- amorphous TiO2 with 4.1 OH per nm², MoCl5 adsorbed on a full inhibitor layer of trimethoxy(propyl)silane (bound by Si(nPr)(OMe)3 + H* → SiC5H13O2* + CH4O; 2.0 per nm²), less one molecule per cell,, 1.46 nm² cell, gas at 10 Pa: transition-state theory on optB88-vdW//r2SCAN+rVV10 (remark: not checked against measurements; one patch of a glass that a learned potential made; with estimated vibrations) log10(θ) at adsorption-desorption equilibrium for the intact molecule, 400 °C, reactions ignored -2.2
- Zr substituting for Al at the 180° domain wall on (11-20) in wurtzite AlN, the armchair inversion boundary, charge +1, one defect per 107 Å² of wall: LDA on r2SCAN+rVV10 geometries (remark: not checked against measurements; uncorrected for its images' field, which can attract the wall) defect binding energy at the domain wall, where positive values favor binding 0.065 eV, absolute domain-to-domain energy difference of the defect 0.000 eV
- interstitial B at the Σ5 (210)[001] symmetric tilt grain boundary in CsCl-type NiAl, most stable interstitial site, one solute atom per 0.73 nm²: DFT (r2SCAN) (remark: not checked against measurements) energy change on segregation from an interstitial site in bulk NiAl (negative if energetically favourable) -3.28 eV
- 4H-SiC (space group P6₃mc) with 0.781% of the C atoms replaced by Sn (3.8×10²⁰ cm⁻³), periodic array of neutral dopants, site beside 4 Si (hexagonal), at the undoped r2SCAN lattice, site symmetry 3m, no spin-orbit coupling: DFT (r2SCAN) (remark: the same calculation in HSE06 missed its lab check; another form is close in energy, and other methods may prefer it; other states lie between the host-like edges) calculated ΔE<sub>g</sub> on doping (host-like band edges) 0.046 eV
- InGaZnO<sub>4</sub> (amorphous, quench rate = 3 K/ps), O atom (bonded to 2 In, 1 Ga and 1 Zn; to 1 In, 1 Ga and 1 Zn without the defect; 3.27 Å from the defect) at interstitial H (charge +1; as a hydroxyl; nearest metals Zn at 2.4 Å, In at 2.7 Å, Zn at 2.9 Å, Ga at 3.0 Å and Zn at 3.0 Å): DFT (r2SCAN) (remark: not checked against measurements; a learned potential made the glass; includes a lasting rearrangement of the glass; without the cell's charged background, about 0.2 eV higher per unit of positive charge; with the core hole its sign may differ) O 1s BE shift (initial state only) vs. mean O BE of the defect-free film 0.43 eV, initial-state ΔBE(O 1s) vs. the same atom without the defect 0.28 eV
- gas-phase reaction PtHMe(cod) → Pt(cod) + CH4, cod: 1,5-cyclooctadiene: r2SCAN-D4//PBE0-D3(BJ) (remark: not checked against measurements) reaction enthalpy at 298 K 182.2 kJ mol⁻¹
- layered hexagonal AlN (constrained planar) with 25% of the cations replaced by Y in complete columns along the c axis, stress-free, Al36Y12N48 cell: DFT (r2SCAN) (remark: not checked against measurements) unit-cell dimension a 3.440 Å, lattice constant c 4.552 Å
- clean Mo(110), reaction Mo(cht)(CO)3 → Mo(cht)(CO)2* + CO* (Mo(cht)(CO)3 = tricarbonyl(cycloheptatriene)molybdenum) at a full inhibitor layer of bis(dimethylamino)dimethylsilane (bound by SiMe2(NMe2)2 → SiC6H17N2* + ½ H2; 2.0 per nm²), 1.54 nm² cell: r2SCAN+rVV10 (remark: not checked against measurements; the inhibitors move aside, over an unknown barrier; the top may be a constrained point on the way into the layer) TS energy relative to separated reactants 0.32 eV, transition-state destabilization by the inhibitor (positive if raised), inhibited minus uninhibited surface at their respective best sites 5.93 eV
- otherwise H-covered Si(001)-2×1, band of the wag of GeH2 bonded to two Si (mixed with the twist of GeH2 bonded to two Si; one mode per cell) at the reacting site before the step Cl* + H* → HCl(g) (with one atom from each of two neighbouring top atoms that aren't dimerised (GeH-Cl and GeH-H); each site atom also has an outer H), 2.4 nm² cell: r2SCAN+rVV10 (remark: not checked against measurements; this method's intensities are noisy on Si and Ge, and weak ones by twofold or more) IR intensity per cell from the dynamic dipole normal to the surface 0.0 km/mol
- gas-phase ion-pair formation e⁻ + Si(vinyl)Cl3 → Si(vinyl)Cl2⁺ + Cl⁻ + e⁻: B2GP-PLYP-D3(BJ)//ωB97X-D3(BJ) (remark: not checked against measurements) E<sub>th</sub> (thermochemical, 0 K) 8.22 eV
- formation of RhH(NH2)Cl3 from RhCl3 and NH3 by gas-phase oxidative addition: ωB97M-V//ωB97X-D3(BJ) κ<sub>Eck</sub> (highest-energy TS, triplet channel, 100 °C) 2.3, κ<sub>Eck</sub> (highest-energy TS, triplet channel, 200 °C) 1.7, κ<sub>Eck</sub> (highest-energy TS, triplet channel, 300 °C) 1.4, κ<sub>Eck</sub> (highest-energy TS, triplet channel, 400 °C) 1.3
- single Ru adatom on monolayer MoS2 under 3% of biaxial tension: HSE06+D3(BJ)//r2SCAN+rVV10 (remark: the same calculation in r2SCAN+rVV10 missed its lab check on metal adatoms) E<sub>ads</sub> (vs. isolated atom, negative = bound) -2.871 eV
- clean Ru(0001), reaction Ru(C6H6)(chd) → Ru(chd)* + C6H6* (Ru(C6H6)(chd) = (benzene)(1,3-cyclohexadiene)ruthenium) at a full inhibitor layer of acetic acid (bound by AcOH → C2H3O2* + ½ H2; 7.6 per nm²), less one molecule per cell,, 1.57 nm² cell, gas at 10 Pa: transition-state theory on optB88-vdW//r2SCAN+rVV10 (remark: not checked against measurements; a structure isn't fully relaxed; a surface atom is drawn up, over an unknown barrier; from a constrained structure, not a true saddle; its electronic state is in doubt; the final products' energy is unknown; with estimated vibrations) log10 of the net rate per site in s⁻¹ at 150 °C, ignoring competing reactions -73.1, log10 of the net rate per site in s⁻¹ at 250 °C, ignoring competing reactions -59.6, log10 of the net rate per site in s⁻¹ at 350 °C, ignoring competing reactions -50.3
- the gas-phase reaction Ga(NEt2)3 + NH3 → Ga(NH2)(NEt2)2 + HNEt2: ωB97M(2)//PBE0-D3(BJ) (remark: not checked against measurements; the reactants first form a complex; the barrier from the reactants' complex may be much higher) one-step enthalpic barrier at 298 K, measured from the isolated reactants -3.3 kJ mol⁻¹
- InF<sub>3</sub>(01-12), reaction In* + 3 F* + SiBr4(g) → In vacancy + InF2Br(g) + SiFBr3(g) at a top In atom (originally bonded to 6 F), 1.17 nm² cell: rev-vdW-DF2//r2SCAN+rVV10 (remark: r2SCAN+rVV10 missed its lab check on which materials etch) overall reaction energy per removed atom 2.96 eV
- m-HfO<sub>2</sub>, tantalum on the hafnium site, charge -1, spin 1, about C1 symmetry, nucleus: O with 3 Hf at 2.12 to 2.24 Å and 1 Ta at 2.21 Å, 2.21 Å from the atom with the most spin: r2SCAN on HSE06 geometries (remark: in a test radical the isotropic part was over 25% off the all-electron value) ¹⁷O Fermi contact term -2.29 MHz, anisotropic part b of the ¹⁷O hyperfine interaction (A∥ = a<sub>iso</sub> + 2b) -2.55 MHz
- 4H-SiC (P63mc), N on Si's site next to a vacancy of Si, in the lowest form on its migration path: DFT-PBEsol (remark: not checked against measurements) ΔV<sub>rel</sub> (q = -2, E<sub>F</sub> = E<sub>V</sub>) -9.3 Å³, relaxation volume of the defect with charge -2, electron chemical potential at the CBM -9.7 Å³
- isolated system of one neutral chlorine atom and one neutral cesium atom, lowest electronic state found, head-on collision, by centre-of-mass energy: scalar-relativistic MP2 (remark: not checked against measurements) turning-point distance for a collision energy of 1000 eV 0.595 Å, turning-point distance for a collision energy of 3000 eV 0.401 Å
- free-standing (0001)-cut membrane of corundum-structured Al<sub>2</sub>O<sub>3</sub> (R-3c) comprising 8 cationic layers, indexed on a 4.8 × 4.8 × 13.0 Å cell, in-plane lattice relaxed, with areas as cut, bare: one-shot HSE06 on r2SCAN+rVV10 orbitals and geometries (remark: not checked against measurements; the k-mesh can miss a band edge) E<sub>vac</sub> − E<sub>CBM</sub>(bulk) averaged over both faces -0.35 eV
- the gas-phase dissociative ionization e⁻ + GeMeEt → GeEt⁺ + CH3 + 2 e⁻: ωB97M-V//ωB97X-D3(BJ) (remark: not checked against measurements) E<sub>th</sub> (thermochemical, 0 K) 9.48 eV
- a shorted capacitor of wurtzite ZnO (0001) between Ir(111) electrodes, 8 cation planes thick, fcc Ir strained to fit the film, abrupt single-domain model: PBEsol on r2SCAN+rVV10 geometries (remark: the same calculation in HSE06 missed its lab check; carriers spilled into the film in r2SCAN+rVV10, so barriers and fields reflect a pinned band edge, not the interface) Schottky barrier for electrons Φ<sub>Bn</sub> (P away from the contact) -0.67 eV, n-type SBH (polarization into the interface) 0.14 eV, hole injection barrier at the electrode from which the polarization points away 1.38 eV, p-type Schottky barrier with polarisation pointing towards the interface 0.57 eV
- isolated system of one neutral oxygen atom and one neutral cesium atom, lowest electronic state found, head-on collision, by centre-of-mass energy: scalar-relativistic MP2 (remark: not checked against measurements) turning-point distance for a collision energy of 1 eV 1.578 Å, turning-point distance for a collision energy of 3 eV 1.498 Å, turning-point distance for a collision energy of 10 eV 1.344 Å, turning-point distance for a collision energy of 30 eV 1.161 Å, turning-point distance for a collision energy of 100 eV 0.934 Å, turning-point distance for a collision energy of 300 eV 0.704 Å
- the gas-phase dissociation ZrCpBr2 → ZrBr2 + Cp: B2GP-PLYP-D3(BJ)//ωB97X-D3(BJ) (remark: not checked against measurements) energy required to break the bond at T = 0 K 4.96 eV
- orthorhombic Si<sub>2</sub>N<sub>2</sub>O (Cmc2<sub>1</sub>), phosphorus on the silicon site adjacent to interstitial hydrogen, charge -1, spin 1/2, about C1 symmetry, nucleus: Si with 1 O at 1.62 Å and 3 N at 1.72 to 1.73 Å, 2.74 Å from the atom with the most spin: r2SCAN on HSE06 geometries (remark: this charge is never the stable one; the isotropic part lacks core polarization) isotropic hyperfine interaction with the ²⁹Si nucleus -9.86 MHz, silicon-29 dipolar hyperfine coupling constant (A∥ − A<sub>iso</sub>)/2 -0.89 MHz